At the DFT (LDA) level, a neutral Li interstitial in Cd2HgS2Se (Cm) (36-atom cell) shows a displacement d_max of the most displaced host atom of 0.162 Å.

At the PET-OMat-S (machine-learned potential) level, Sr3CrN3 (P63/m) shows a volume of 20.3 Å3/atom.